Crystal  Space group  System  Functional  Remark  EA [eV]
Cu$_2$GeS$_3$  Fdd2, No. 43  (010) surface plane, film thickness 16.7 Å  r²SCAN  -  4.55
GaPRb  C2/m, No. 12  (010) surface plane, film thickness 9.9 Å  rMS-RPBEl  -  1.44
hexagonal H$_3$O$_3$Y  -  (0001) surface plane, film thickness 8.7 Å  HSE  -  1.07
Cd$_2$HgTe$_3$  -  (010) thin film, ~14 Å thick ({110} of the parent cubic lattice)  r²SCAN  -  4.07
O$_4$PtSn  -  2D slab  LDA  -  5.70
KNa$_2$P  Pmmn, No. 59  (100) surface plane, film thickness 4.9 Å  TASK  -  0.87
As$_2$SiSr  -  (110) thin film, with a thickness of about 10 Å, orientation given in the ordered crystal's own axes  HLE16  -  3.78
Cd$_3$MgSSe$_3$  Cm, No. 8  (010) surface plane, film thickness 4.2 Å  HSE  -  3.34
InGa2PSb2  Cm  (010) surface, 4.2 Å film  GGA-PBEsol  -  3.82
F$_2$Fe$_2$OSe$_2$Sr$_2$  I4/mmm, No. 139  (100) surface plane, film thickness 4.0 Å  GGA-PBEsol  -  4.21
N$_2$Si  Pa$\bar{3}$, No. 205  (001) surface plane, film thickness 6.7 Å  TASK  -  1.19
K$_2$Se$_4$TlV  I$\bar{4}$2m, No. 121  (001) surface plane, film thickness 19.1 Å  r²SCAN  -  4.43
Bi$_2$Co$_2$ScTa  Pmn2$_1$, No. 31  (100) surface plane, film thickness 8.6 Å  r2SCAN+rVV10  -  4.00
CuKO$_2$  Cmcm, No. 63  (100) surface plane, film thickness 6.7 Å  r²SCAN  -  3.63
cesium hexachlorocerate(IV)  Fm-3m  (111) surface plane, 12.2 Å film  GGA-PBEsol  -  5.16
Sr5CaO6  C2/m  (010) surface, 5.4 Å film  r2SCAN+D3(BJ)  -  1.34
AsOY  Imm2, No. 44  (100) surface plane, film thickness 3.9 Å  HSE  -  3.33
chalcopyrite GeN$_2$Zn  -  (110) surface plane, film thickness 4.8 Å  HSEsol  -  3.96
In2PBi  I-42d  (110) surface, 4.5 Å film  HISS+SOC  -  3.44
AsLi  P2$_1$/c, No. 14  (001) surface plane, film thickness 9.4 Å  GGA-PBEsol  -  3.07
CuFrO$_2$  Cmcm, No. 63  (100) surface plane, film thickness 11.0 Å  HSE  -  1.81
S$_2$Se$_6$Sn$_3$Ti  -  tellurium replacing sulfur (next to 2 Sn and 1 Ti) in a sheet, 25% Te substitution  WC  doubtful  5.67
GdVO4  I41/a  (001) surface, 5.6 Å film  PBEsol+SOC  -  4.30
Bi$_2$CaO$_4$  C2/m, No. 12  (001) surface plane, film thickness 18.3 Å  vdW-DF3-opt2  -  3.93